When Se on S's site next to Ti on Mo's site in 2H-MoS2 (P63/mmc) (2H polytype, at the measured lattice, charge -2, atom: Mo with 5 S at 2.39 to 2.40 Å and 1 Se at 2.52 Å, 2.5 Å from the defect) is calculated with PBEsol ΔSCF on r2SCAN geometries (remark: such values missed their lab check, which had only other elements), the Mo 3d XPS chemical shift relative to the defect-free host is -1.01 eV.